Calculations on cluster of 6 Mg atoms on Pt(111) (no reaction with the surface) with RPBE (remark: the same calculation in r2SCAN+rVV10 missed its lab check; a larger cell may hold a lower, longer shape) yield an energy of the heaped or upright form less the flat-lying form of 1.18 eV.
Calculations on hafnium substituting for tantalum (Hf_Ta) in Ta₄N₅ (I4/m, tetragonal) with optB86b-vdW on r2SCAN geometries (remark: not checked against measurements) yield a solution energy (against bulk Hf and bulk Ta) of -1.28 eV.
Calculations on Pt on Ga's site in wurtzite GaN (P63mc) (charge -1, spin 1, about C3v symmetry, nucleus: Ga with 4 N at 1.93 to 1.95 Å, 6.38 Å from the atom with the most spin, mean of 6 alike) with DD-PBE0 on HSE06 geometries (remark: the isotropic part lacks core polarization) yield an isotropic ⁶⁹Ga hyperfine coupling a of 3.27 MHz and an axial ⁶⁹Ga hyperfine coupling b (A∥ = a + 2b) of 0.27 MHz.
With r2SCAN+rVV10, we obtain for a single magnesium atom on the (110) face of copper (remark: this method missed its lab check on barriers) a hopping diffusion barrier in the easiest direction of 0.126 eV and a hopping diffusion barrier in the second easiest direction of 0.863 eV.